DFT results

According to transition-state theory on rev-vdW-DF2//r2SCAN+rVV10, tricarbonyl(cycloheptatriene)molybdenum adsorbed on a full inhibitor layer of aniline (bound by aniline → C6H6N* + ½ H2; 2.0 per nm²) on W(110) (clean surface) (1.48 nm² of surface per supercell) (remark: not checked against measurements; with estimated vibrations) has a Arrhenius activation energy of molecular desorption (250 °C) of 1.12 eV, a log10 of the rate constant of molecular desorption in s⁻¹ (150 °C) of 8.3, a log10 of the rate constant of molecular desorption in s⁻¹ (250 °C) of 10.8 and a log10 of the rate constant of molecular desorption in s⁻¹ (350 °C) of 12.6.
At the transition-state theory on HSE06-D3(BJ)//r2SCAN+rVV10 level, HfI4 adsorbed on amorphous TiO2 surface with an OH density of 4.1 nm⁻² (1.46 nm² of surface per supercell) (remark: not checked against measurements; one patch of a glass that a learned potential made) shows a Arrhenius activation energy of molecular desorption (250 °C) of 2.65 eV, a log10 of the rate constant of molecular desorption in s⁻¹ (150 °C) of -13.0, a log10 of the rate constant of molecular desorption in s⁻¹ (250 °C) of -6.9, a log10 of the rate constant of molecular desorption in s⁻¹ (350 °C) of -2.8 and a log10 of the rate constant of molecular desorption in s⁻¹ (450 °C) of 0.1.
At the transition-state theory on HSE06-D3(BJ)//r2SCAN+rVV10 level, tetrakis(tert-butoxo)hafnium adsorbed on a full inhibitor layer of acetylacetone (enol) (bound by Hacac + OH* → C5H7O2* + H2O; 3.3 per nm²) on amorphous HfO2 surface with an OH density of 6.7 nm⁻² (1.19 nm² of surface per supercell) (remark: not checked against measurements; crowded by its periodic images; one patch of a glass that a learned potential made; with estimated vibrations) shows a Arrhenius activation energy of molecular desorption (250 °C) of 0.96 eV, a log10 of the rate constant of molecular desorption in s⁻¹ (150 °C) of 9.3, a log10 of the rate constant of molecular desorption in s⁻¹ (250 °C) of 11.6 and a log10 of the rate constant of molecular desorption in s⁻¹ (350 °C) of 13.0.
At the transition-state theory on HSE06-D3(BJ)//r2SCAN+rVV10 level, pyrrole adsorbed on amorphous Si3N4 with 4.3 NH2 and 4.3 NH per nm² (1.16 nm² cell) (remark: not checked against measurements; one patch of a glass that a learned potential made; the slab has a lower form) shows a Arrhenius activation energy of molecular desorption (250 °C) of 0.75 eV, a log10 of the rate constant of molecular desorption in s⁻¹ (150 °C) of 7.2, a log10 of the rate constant of molecular desorption in s⁻¹ (250 °C) of 8.9, a log10 of the rate constant of molecular desorption in s⁻¹ (350 °C) of 10.1 and a log10 of the rate constant of molecular desorption in s⁻¹ (450 °C) of 10.9.
At the transition-state theory on HSE06-D3(BJ)//r2SCAN+rVV10 level, bis(ethylcyclopentadienyl)ruthenium adsorbed on a full inhibitor layer of (diethylamino)trimethylsilane (bound by SiMe3(NEt2) + H* → SiC3H9* + C4H11N; 0.7 per nm²) on SiOCH model surface of methylated a-SiO2 (2.8 Si-CH3/nm², 1.4 OH/nm²) (1.45 nm² of surface per supercell) (remark: not checked against measurements; one patch of a glass that a learned potential made; the slab may have a lower form; with estimated vibrations) shows a Arrhenius activation energy of molecular desorption (250 °C) of 0.79 eV, a log10 of the rate constant of molecular desorption in s⁻¹ (150 °C) of 8.8, a log10 of the rate constant of molecular desorption in s⁻¹ (250 °C) of 10.6 and a log10 of the rate constant of molecular desorption in s⁻¹ (350 °C) of 11.8.
According to transition-state theory on rev-vdW-DF2//r2SCAN+rVV10, MoO2Cl2 adsorbed on a full inhibitor layer of benzaldehyde (bound by benzaldehyde → C7H5O* + ½ H2; 2.0 per nm²) on Mo(110) (clean surface) (1.54 nm² of surface per supercell) (remark: not checked against measurements; with estimated vibrations) has a Arrhenius activation energy of molecular desorption (400 °C) of 2.13 eV, a log10 of the rate constant of molecular desorption in s⁻¹ (250 °C) of -2.3, a log10 of the rate constant of molecular desorption in s⁻¹ (400 °C) of 2.3 and a log10 of the rate constant of molecular desorption in s⁻¹ (550 °C) of 5.1.
According to transition-state theory on optB88-vdW//r2SCAN+rVV10, H2 adsorbed on a full inhibitor layer of (dimethylamino)trimethylsilane (bound by SiMe3(NMe2) + H* → SiC3H9* + C2H7N; 2.7 per nm²) on amorphous Al2O3 surface with an OH density of 7.2 nm⁻² (1.11 nm² of surface per supercell) (remark: r2SCAN+rVV10 missed its lab check on layers' densities and losses; one patch of a glass that a learned potential made; the slab has a lower form) has a Arrhenius activation energy of molecular desorption (250 °C) of 0.07 eV, a log10 of the rate constant of molecular desorption in s⁻¹ (150 °C) of 11.7, a log10 of the rate constant of molecular desorption in s⁻¹ (250 °C) of 11.9, a log10 of the rate constant of molecular desorption in s⁻¹ (350 °C) of 12.0 and a log10 of the rate constant of molecular desorption in s⁻¹ (450 °C) of 12.0.
At the transition-state theory on rev-vdW-DF2//r2SCAN+rVV10 level, bis(ethylcyclopentadienyl)ruthenium adsorbed on a full inhibitor layer of benzenethiol (bound by PhSH → C6H5* + S* + ½ H2; 1.9 per nm²), less one molecule per cell, on Ru(0001) (clean surface) (1.57 nm² of surface per supercell) (remark: not checked against measurements; the inhibitors move aside, over an unknown barrier; with estimated vibrations) shows a Arrhenius activation energy of molecular desorption (250 °C) of 1.58 eV, a log10 of the rate constant of molecular desorption in s⁻¹ (150 °C) of -0.3, a log10 of the rate constant of molecular desorption in s⁻¹ (250 °C) of 3.3 and a log10 of the rate constant of molecular desorption in s⁻¹ (350 °C) of 5.7.
According to transition-state theory on r2SCAN+rVV10, MoCl5 adsorbed on a full inhibitor layer of butanethiol (bound by BuSH → C4H9S* + ½ H2; 5.6 per nm²), less one molecule per cell, on bare TiN(100) (1.78 nm² cell) (remark: not checked against measurements; the adsorbed precursor is ionized, so this holds only at about one per cell; the reference layer relaxed to a lower form; with estimated vibrations) has a Arrhenius activation energy of molecular desorption (400 °C) of 1.02 eV, a log10 of the prefactor of molecular desorption in s⁻¹ (400 °C) of 16.8, a log10 of the rate constant of molecular desorption in s⁻¹ (250 °C) of 7.0, a log10 of the rate constant of molecular desorption in s⁻¹ (400 °C) of 9.2 and a log10 of the rate constant of molecular desorption in s⁻¹ (550 °C) of 10.6.
According to transition-state theory on r2SCAN+rVV10, tetraisopropoxohafnium adsorbed on a full inhibitor layer of aniline (bound by aniline → C6H6N* + ½ H2; 5.4 per nm²), less one molecule per cell, on Cu(111) (clean surface) (1.48 nm² of surface per supercell) (remark: not checked against measurements; with estimated vibrations) has a Arrhenius activation energy of molecular desorption (250 °C) of 0.76 eV, a log10 of the prefactor of molecular desorption in s⁻¹ (250 °C) of 19.9, a log10 of the rate constant of molecular desorption in s⁻¹ (150 °C) of 10.8 and a log10 of the rate constant of molecular desorption in s⁻¹ (250 °C) of 12.6.
At the transition-state theory on optB88-vdW//r2SCAN+rVV10 level, H2O adsorbed on a full inhibitor layer of bis(dimethylamino)dimethylsilane (bound by SiMe2(NMe2)2 + H* → SiC4H12N* + C2H7N; 1.4 per nm²) on Cu2O(100) with bridging OH at an areal density of 5.6/nm², standing in for copper's native oxide (1.43 nm² of surface per supercell) (remark: r2SCAN+rVV10 missed its lab check on layers' densities and losses) shows a Arrhenius activation energy of molecular desorption (250 °C) of 0.48 eV, a log10 of the rate constant of molecular desorption in s⁻¹ (150 °C) of 10.4, a log10 of the rate constant of molecular desorption in s⁻¹ (250 °C) of 11.5, a log10 of the rate constant of molecular desorption in s⁻¹ (350 °C) of 12.2 and a log10 of the rate constant of molecular desorption in s⁻¹ (450 °C) of 12.7.
According to transition-state theory on optB88-vdW//r2SCAN+rVV10, HfCl4 adsorbed on a full inhibitor layer of bis(dimethylamino)dimethylsilane (bound by SiMe2(NMe2)2 + 2 H* → SiC4H13N* + C2H7N; 2.0 per nm²) on amorphous WO3 with an OH density of 4.1 nm⁻², as a model of native W oxide (1.46 nm² of surface per supercell) (remark: not checked against measurements; one patch of a glass that a learned potential made; other bonds change too; with estimated vibrations) has a Arrhenius activation energy of molecular desorption (250 °C) of 1.34 eV, a log10 of the rate constant of molecular desorption in s⁻¹ (150 °C) of 1.8, a log10 of the rate constant of molecular desorption in s⁻¹ (250 °C) of 4.9 and a log10 of the rate constant of molecular desorption in s⁻¹ (350 °C) of 6.9.